Crystal	Symmetry	Case	Theory	Remark	Surface energy γ [J/m^2]
CoAl3	P42/mnm	(100) surface, 12.4 Å film	PET-OMat-S (machine-learned potential)	-	1.81
Al1 Pt8	I4/mmm, No. 139	(100) surface, 16.5 Å thick film	hybrid DFT (HSE06)	doubtful: it includes the strain energy of another functional's geometry	2.19
Bi1 Br1 Mn1 S2	C2/m, No. 12	(100) surface, 6.2 Å thick film	DFT-PBEsol	not the ground state	0.48
B1 Ca2 Cl1 N2	Pnma, No. 62	(001) surface, 13.4 Å thick film	optB88-vdW	doubtful: it includes the strain energy of another functional's geometry	1.92